Calculated properties

[DFT (PBEsol)] anatase-type TiO2 with Zr occupying 1 of the Ti sites in 8 formula units, (001) film at -2% biaxial strain, space group P2, the ideal anatase cell's axes a ≤ b, single domain at 0 K and fixed strain (remark: the same calculation in r2SCAN+rVV10 missed its lab check; its symmetry isn't settled): average total (electronic + ionic) dielectric constant = 38.9, total (electronic + ionic) out-of-plane dielectric constant = 27.3, total (electronic + ionic) dielectric constant along a = 44.7, static εr along b = 44.7, static εr along c = 27.3
[HSE06 on r2SCAN geometries] a-InGaZnO (In:Ga:Zn = 3:1:1), O atom (bonded to 2 In, 1 Ga and 1 Zn at 1.88 to 2.28 Å) (the higher in coupling of 2 such), defect-free, quenched sample 2 (remark: such values missed their lab check; a learned potential made the glass): ¹⁷O quadrupolar coupling constant C_Q = 3.05 MHz
[DD-r2SCAN] baddeleyite-type HfO2, Br replacing O (Br_O), on the O site with 3 Hf neighbours at a mean 2.08 Å, net spin 0 μB at charge +3 and 1 μB at charge +2 (remark: it has rearranged away from the named sites; a lower electronic state was found; one charge is never the lowest (negative U); the host also self-traps holes; such barriers missed their lab check, and real ones can be far lower): classical barrier to hole trapping by the defect in charge state +2, from configuration-coordinate curves = 0.14 eV, Marcus hole-capture barrier, q = +2 = 0.15 eV
[HSE06-D3(BJ)//r2SCAN+rVV10] amorphous Ta2O5 with 4.7 OH per nm², etch step *Ta + *OH + HF(g) → *Ta-F + H2O(g) (HF turning OH into H2O), at a site with one Ta that starts bonded to O at 1.88, O at 1.93, O at 1.98, O at 2.01, O at 2.02 and O at 2.14 Å, 1.27 nm² cell (remark: not checked against measurements; a better way to the gas may need less; one patch of a glass that a learned potential made; the surface is metastable, as it has a lower form): E_des of the gaseous product = 1.18 eV
[ωB97X-D3(BJ)] an intermediate of the gas-phase oxidative addition Rh(acac)(CO) + CH4 → RhH(acac)(CH3)(CO), singlet, with both the old and the new bonds; acac: acetylacetonate: scissile C–H bond distance = 1.14 Å, MBO of the C–H bond that breaks in the reaction = 0.82, separation of the rhodium and carbon atoms between which the reaction forms a bond = 2.40 Å, Mayer bond order of the Rh–C bond formed in the reaction = 0.28, separation of the rhodium and hydrogen atoms between which the reaction forms a bond = 1.88 Å, Mayer bond order of the Rh–H bond formed in the reaction = 0.21
[LAK on r2SCAN geometries] amorphous In-Ga oxide (In:Ga = 3:1), Ga atom (bonded to 5 O at 1.88 to 2.12 Å), defect-free, quenched sample 1 (remark: such values missed their lab check; a learned potential made the glass): ⁷¹Ga C_Q = -17.9 MHz
[PBE0-D3(BJ) on r2SCAN+rVV10 geometries] amorphous Si42C10O64 cell representing H-free SiOC with 9 at.% C, one He atom, at one cell's lowest site, centred 2.97 Å from the nearest atom of the undisturbed glass, closest contacts He to O 2.98 Å and He to O 3.07 Å (remark: not checked against measurements; the glass is a bond-switching model): solution energy (relative to the free gas, negative if bound) = -0.05 eV
[scalar-relativistic Hartree-Fock] isolated system of one neutral helium atom and one neutral strontium atom, lowest electronic state found, classical scattering by the repulsive part of the potential, by centre-of-mass energy (remark: not checked against measurements): momentum transfer cross-section σmt at a collision energy of 100 eV = 1.72 Å², momentum transfer cross-section σmt at a collision energy of 300 eV = 0.815 Å², momentum transfer cross-section σmt at a collision energy of 1000 eV = 0.300 Å², momentum transfer cross-section σmt at a collision energy of 3000 eV = 0.103 Å²
[ωB97M-V//PBE0-D3(BJ)] gaseous Ag(dmae), dmae: 2-dimethylaminoethoxo: ground-state spin multiplicity, M = 2S + 1 = 1
[DD-RSH-CAM] Zn2SnO4 in P4122, Gd on Zn's site, on the 4c site with 4 O neighbours at a mean 1.99 Å: nearest-neighbor Gd-O distance (charge state +1) = 2.14 Å, Gd dopant offset from the lattice site at q = +1 = 0.02 Å
[harmonic transition-state theory on r2SCAN+rVV10//rev-vdW-DF2] surface reaction SiH3CH3* → SiH2CH3* + H* on the Si-terminated PtSi(011) surface (axes b < a < c) (remark: the same calculation in rev-vdW-DF2 missed its lab check on barriers): log10 of the forward rate constant in s⁻¹ at 200 °C = 9.8, log10 of the forward rate constant in s⁻¹ at 300 °C = 10.1, log10 of the forward rate constant in s⁻¹ at 400 °C = 10.4, 300 °C reverse rate constant per site at unit coverages, log10(k/s⁻¹) = -3.2, base-10 logarithm of the reactive sticking coefficient at 300 °C = -2.0
[ωB97M(2)//PBE0-D3(BJ)] the gas-phase reaction Hf(NEtMe)4 → HfH(NEtMe)3 + MeN=CHMe (remark: not checked against measurements): reaction enthalpy change, ΔH_rxn (298 K) = 169.1 kJ mol⁻¹